DFT results

Compound	Case	Theory	Remark	Result
N on O's site in amorphous In-Ga-Zn oxide (In:Ga:Zn = 5:1:6)	at an O site originally bonded to Zn at 1.91 Å, Zn at 1.93 Å, Zn at 1.94 Å, Zn at 1.98 Å	HSE06 (relaxed in HSE06)	a learned potential made the glass; not checked against measurements, and a related check on crystals missed; one site in one model	effective U of the defect 0.35 eV
elementary step SiH2Br2* + * → SiH2Br* + Br* on NbSi2(10-12) with Si termination	-	r2SCAN+rVV10//rev-vdW-DF2	the same calculation in rev-vdW-DF2 missed its lab check; it probably has a faster way to split	activation energy from the adsorbed reactant 0.10 eV; transition-state energy relative to the gas-phase reactant -0.94 eV
initially clean amorphous InGaZnO4 after adsorption of 12.0 HF/nm²	reaction HF(g) → HF(surface, split or whole), surface area of 1.16 nm² per cell	RPBE//r2SCAN+rVV10	not checked against measurements; a rebuilt layer, which a real surface needn't reach; one patch of a glass that a learned potential made	avg. reaction energy, zero to current coverage -0.84 eV; mean ΔE_rxn from 7.7 nm⁻² up to this coverage -0.62 eV
gas-phase dissociation InH(NMe2) → In(NMe2) + H	-	ωB97M-V//ωB97X-D3(BJ)	not checked against measurements	bond dissociation energy at 0 K 1.11 eV
4H-silicon carbide	Ca incorporated on the Si sublattice, most favourable atomic arrangement for each defect charge	DFT-HSE06	not checked against measurements	lowest principal value of the defect elastic dipole, q = -2, Fermi energy at the valence-band maximum (expansion positive) 21.4 eV; intermediate principal value of the force dipole tensor (elastic dipole, positive for dilation of the crystal) in the -2 charge state, E_F at the valence band top 21.4 eV; largest principal elastic dipole component, q = -2, Fermi level referenced to and set at the VBM (positive sign for lattice dilation) 22.7 eV
an isolated pair of neutral B and Pb atoms	lowest electronic state found, spin-unrestricted	scalar-relativistic r2SCAN	-	⟨S²⟩ value at R = 0.2 Å 0.75; ⟨S²⟩ value at R = 0.25 Å 0.75; ⟨S²⟩ value at R = 0.3 Å 0.76; ⟨S²⟩ value at R = 0.35 Å 0.76; ⟨S²⟩ value at R = 0.4 Å 0.75; ⟨S²⟩ value at R = 0.45 Å 0.75
polar o-HfO2 with 25% of the cations replaced by Ce	fully relaxed (zero stress), one Hf24Ce8O64 SQS realization, single ferroelectric domain, Voigt axes 1 ∥ long lattice vector and 3 ∥ P counted from fluorite	DFT (LDA)	not checked against measurements	e33 -1.06 C/m²; e31 -0.20 C/m²; e32 -0.71 C/m²; e15 0.07 C/m²; e24 0.78 C/m²
amorphous multicomponent oxide with In, Ga and Zn cations in a mole ratio of 4:1:1	O atom (bonded to 2 In and 1 Ga; 2.84 Å from the defect) at interstitial H (charge -1; as a hydroxyl; nearest metals In at 2.4 Å, Zn at 2.6 Å, In at 2.8 Å, In at 2.8 Å and In at 3.1 Å)	DFT-r2SCAN	not checked against measurements; a learned potential made the glass; metals trap two of the electrons, and in HSE06 such forms are almost never as stable as charge +1; includes a lasting rearrangement of the glass; without the cell's charged background, about 0.2 eV higher per unit of positive charge; with the core hole its sign may differ	ΔE_B(O 1s, initial state) with respect to the pristine-film O average -0.23 eV; initial-state O 1s core-level binding energy shift relative to the same atom in the defect-free structure 0.02 eV
monoclinic (P21/c) ZrO2 with Li on 6.25% of the cation sites and compensating vacancies on 4.69% of the O sites	stress-free, one quasi-random Zr30Li2O61 cell	DFT-HSE06	not checked against measurements	average high-frequency dielectric constant ε_∞ 4.34
Ba-doped SrTiO3 perovskite (4 Ba replacing Sr per 8 f.u.)	one quasi-random cell, (001) film at +2% biaxial strain, space group Ama2, pseudocubic axes a ≤ b	DFT (LDA)	the same calculation in r2SCAN+rVV10 missed its lab check; for one orientation of the dopants; the cell is polar, so this may be a frozen ferroelectric's response; r2SCAN+rVV10 missed a lab check of how strain shifts anatase's soft mode; omits the quantum motion that keeps real SrTiO3 non-polar	frequency of the a-polarised soft phonon 141 1/cm; polar soft-mode frequency ω_SM along b 141 1/cm; soft-mode frequency along the c axis 146 1/cm; Δε_soft/ε_ion along a 0.19; soft-mode fraction of the ionic dielectric constant along b 0.19; fractional soft-mode contribution to ε_ion along c 0.32
amorphous gallium-zinc oxide (1:5 Ga:Zn)	Zn atom (neighbours O at 1.87, 1.91 and 2.00 Å; nearest metal Zn at 2.87 Å; 4.93 Å from the defect) at an O vacancy holding one H (charge 0; as H on metal; the missing O was bonded to 4 Zn; nearest metals Zn at 1.8 Å, Zn at 1.8 Å, Zn at 2.2 Å, Zn at 2.7 Å and Zn at 3.3 Å)	DFT-r2SCAN	not checked against measurements; a learned potential made the glass; it may ionize in a larger cell; the isotropic part lacks core polarization; this form is never the stable one in HSE06	isotropic ⁶⁷Zn hyperfine coupling constant 14.1 MHz; ⁶⁷Zn hyperfine tensor eigenvalue closest to zero 13.8 MHz; intermediate-magnitude principal value of the ⁶⁷Zn hyperfine tensor 14.1 MHz; principal ⁶⁷Zn HFCC (largest in magnitude) 14.4 MHz
Ag on Ti's site in amorphous Ti42C17N41	mean over sites	DFT-r2SCAN	a learned potential made the glass	QTAIM charge of Ag 0.40 e; atomic volume of Ag from Bader analysis 15.6 Å³; magnetic moment of Ag 0.0 Bohr magnetons; first-neighbour distance of the Ag atom 2.19 Å
interstitial H near the interface of SiO2 on 4H-SiC(1-100)	0.1 Å into the 4H-SiC from interface 1, bonded to 1 O at charge +1, bonded to 1 O at charge -1	TASK	one site in one model; shallow levels aren't counted; the H stays a proton, with its electrons on the stack's own atoms; its depth differs with its charge	thermodynamically stable charge state with E_F at the 4H-SiC valence band maximum 1 e; stable charge q for a Fermi energy at the 4H-SiC conduction-band edge -1 e
L21 Ni2CuSb	geometry optimized at the r²SCAN level	DFT-PBEsol	the lattice has imaginary phonons at 295 K in one or more functionals	mean Fermi velocity v_F 6.46 ×10⁵ m/s
aqueous-phase scission of the hafnium–oxygen bond in Hf(OH)2F-OHf(OH)3 (a molecular model for HfO2) by HCl	1 M pre-complexed etchant, +3 explicit H2O, new metal-ligand bond forms first	ωB97M-V/C-PCM//B3LYP-D4	this method missed its lab check; the metal has fewer neighbors than in many solids, so may react far more easily than its film; the metal may hold too few waters; ωB97M-V's barriers on metals are below measured ones; forms with a further bridge, which can be much lower, were left out	Gibbs energy of activation at 25 °C taken as the largest increase from the reactants or any preceding minimum 69.3 kJ mol⁻¹; common logarithm of the transition-state theory (TST) rate per bond per second with 1 molar pre-associated etchant at 25 °C 0.7
surface step Co(NO)(ads) → Co(ads) + NO(ads) on CoSi2(111) with Si termination	-	RPBE//rev-vdW-DF2	an earlier saddle may be higher	activation energy from the adsorbed reactant 1.83 eV
bcc Mo(110) roughened by 0.75 monolayer of its own atoms on random lattice sites	averaged over 2 independent structures, in-plane cell area 112 Å²	LAK + Boltzmann transport	the same calculation in r2SCAN missed its lab check	1 - p (0 for a specular surface) 0.669; resistivity increase due to surface scattering times film thickness, per surface, for thick films, averaged over the direction of current flow 7.28 μΩ cm nm; resistivity increase due to surface scattering times film thickness, per surface, for thick films carrying current along [001] 8.81 μΩ cm nm; resistivity increase due to surface scattering times film thickness, per surface, for thick films carrying current along [1-10] 5.76 μΩ cm nm
Ag in place of one Si atom in the top plane of the Si-terminated IrSi(011) surface	axes b < a < c	r2SCAN+rVV10 on rescaled rev-vdW-DF2 geometries	the same calculation in rev-vdW-DF2 missed its lab check on pure metals	substitution energy E_sub (Ag on the Si site, elemental solid reference states) 2.07 eV
gas-phase bond fission of RuF3Cl yielding RuF2Cl + F	-	ωB97M-V//ωB97X-D3(BJ)	not checked against measurements; a ground state's spin is unsure	bond dissociation energy at 0 K 2.97 eV
CO2 adsorbed on the α-quartz SiO2 (0001) surface (9.7 geminal silanols nm⁻²)	molecularly adsorbed at 0.70 per nm²	ωB97M-V//r2SCAN+rVV10	the same calculation in r2SCAN+rVV10 missed its lab check	E_ads (negative for stable adsorption) -0.24 eV
amorphous Si3N4 with 4.3 NH2 and 4.3 NH per nm²	reaction [C5H7O2]* + Hf(NEtMe)4 → NEtMe* + [C5H7O2]Hf(NEtMe)3 (Hf(NEtMe)4 = tetrakis(ethylmethylamido)hafnium) at a full inhibitor layer of acetylacetone (enol) (bound by Hacac + NH2* → C5H7O2* + NH3; 3.4 per nm²), 1.16 nm² cell, gas at 10 Pa	transition-state theory on rev-vdW-DF2//r2SCAN+rVV10	not checked against measurements; from a constrained structure, not a true saddle; its edge-sharing tetrahedra may be unusually reactive; one patch of a glass that a learned potential made; other bonds change too; the final products' energy is unknown; the slab has a lower form; with estimated vibrations	lg(r_net / s⁻¹) per site, competing pathways excluded, T = 150 °C -67.6; lg(r_net / s⁻¹) per site, competing pathways excluded, T = 250 °C -55.6; lg(r_net / s⁻¹) per site, competing pathways excluded, T = 350 °C -47.5
reaction of adsorbed cyclo[C(CC)CHCHCHCHCH] with adsorbed O to adsorbed cyclo[C(CC)CCHCHCHCH] and OH on Ru(10-15)	-	RPBE//rev-vdW-DF2	not checked against measurements	energy of reaction with all species adsorbed separately 0.46 eV
pristine (100) surface of TiN	reaction InCp → C5H4In* + H* (by C-H scission, with the H going to the surface's N; InCp = (cyclopentadienyl)indium), at a gas pressure of 10 Pa, in a 1.16 nm² simulation cell	transition-state theory on optB88-vdW//r2SCAN+rVV10	r2SCAN+rVV10 missed its lab check on sticking probabilities; its electronic state is in doubt; the product can fall back, so it assumes a further step that takes 1 s; with estimated vibrations	lg(r_net / s⁻¹) per site, competing pathways excluded, T = 150 °C -16.8; lg(r_net / s⁻¹) per site, competing pathways excluded, T = 250 °C -15.9; lg(r_net / s⁻¹) per site, competing pathways excluded, T = 350 °C -15.3; lg(r_net / s⁻¹) per site, competing pathways excluded, T = 450 °C -14.8
m-ZrO2(-111) hydroxylated with 4.5 bridging OH nm⁻²	MoCl5 adsorbed on a full inhibitor layer of bis(dimethylamino)dimethylsilane (bound by SiMe2(NMe2)2 + H* → SiC4H12N* + C2H7N; 2.3 per nm²), at a gas pressure of 10 Pa, in a 1.33 nm² simulation cell	transition-state theory on HSE06-D3(BJ)//r2SCAN+rVV10	not checked against measurements; the reference layer relaxed to a lower form; with estimated vibrations	log10 θ_eq of the intact molecule at 400 °C, neglecting reactions -9.6
romarchite (tin monoxide)	Mo at an interstitial site	r2SCAN+rVV10 with HSE06 band edges	a lower state may be missing; this method missed its lab check	maximum stable charge state 1 e; lowest stable charge state q 0.00 e
second transition state for Si–O bond cleavage in SiF3-OSi(OH)F2 (SiO2 cluster model) by H3PO4 in aqueous solution	3 further explicit waters, etchant at 1 mol/L, associative path; at this point: Si-O forms	B3LYP-D4/C-PCM	-	r(Si–O_leaving) 1.678 Å; imaginary frequency (absolute value) 44 1/cm; silicon–oxygen separation along the forming bond 2.862 Å; angle between the forming bond and the leaving-group bond 79 °
amorphous In-Ga-Zn oxide (In:Ga:Zn = 3:1:2)	O atom (bonded to 2 In and 2 Zn at 1.96 to 2.21 Å), defect-free, quenched sample 1	HSE06 on r2SCAN geometries	such values missed their lab check; a learned potential made the glass; the sign means little, as η is near 1	NQCC C_Q for ¹⁷O 2.35 MHz
hydroxyl-terminated wurtzite ZnO(0001) with bridging OH at a surface density of 5.6 nm⁻²	surface Zn atom (bonded to 4 O; 1.3 Å below the adsorbate-free surface's top heavy atom; one of 4 alike) beside reacted InMe3 (split into C2H6In (on O) and CH3 (on Zn)), adsorbed at an areal density of 0.92/nm²	PBEsol ΔSCF on r2SCAN+rVV10 geometries	its lab check passed, but had no case like this; the slab has an unscreened polarization field; the slab's own field lowers the top's lines by roughly 0.2 eV against the substrate's; other products may be lower	Zn 2p3/2 BE shift from the substrate signal 0.40 eV
Ti atom adsorbed on Si-terminated C49-TiSi2(021)	ideal bulk termination	RPBE	the same calculation in r2SCAN missed its lab check on pure metals' adatoms; a lower path may exist; uses lower magnetic states in which it wasn't relaxed; another, rearranged cut of this plane is lower; this ideal face wouldn't be stable in equilibrium	migration barrier perpendicular to [100] 1.64 eV; activation energy Q for diffusion transverse to [100], formation plus migration, at exact stoichiometry and 300 °C 2.93 eV
amorphous In-Zn oxide (In:Zn = 2:1)	In atom (with a share of the trapped electrons; neighbours O at 2.20, 2.21, 2.27, 2.30 and 2.32 Å; nearest metal Zn at 2.91 Å; 2.67 Å from the defect) at interstitial H (charge -1; as a hydroxyl; nearest metals Zn at 2.3 Å, Zn at 2.5 Å, In at 2.7 Å, In at 2.9 Å and In at 2.9 Å)	DFT-r2SCAN	such values missed their lab check, which had only other elements; a learned potential made the glass; it may ionize in a larger cell; metals trap two of the electrons, and in HSE06 such forms are almost never as stable as charge +1; includes a lasting rearrangement of the glass	C_Q (e²qQ/h) of ¹¹⁵In 142 MHz; EFG asymmetry parameter η 0.58
gas-phase reaction GaMe2Cl + H2O → GaMe2(OH) + HCl	-	ωB97M-V//PBE0-D3(BJ)	not checked against measurements	reaction enthalpy at 298 K 64.9 kJ mol⁻¹; ΔG_r at 298 K and 1 bar 65 kJ mol⁻¹; ΔG_r at 500 K and 1 bar 64 kJ mol⁻¹; ΔG_r at 700 K and 1 bar 63 kJ mol⁻¹
aqueous conversion of [Sn(C2H4O7P2)(H2O)2]²⁻ (distorted seesaw, singlet, ligand bound by 2 phosphoryl O, protonated at alcohol O) to [Sn(C2H5O7P2)(OH)]²⁻ (trigonal pyramidal, singlet, ligand bound by 2 phosphoryl O, protonated at alcohol O and phosphoryl O)	balanced by liquid water; ligand, in any protonation state: 1-hydroxyethane-1,1-diphosphonate	ωB97M-V/SMD//B3LYP-D4 with no outer waters	not checked against measurements	ΔG° at 25 °C -5.8 kJ mol⁻¹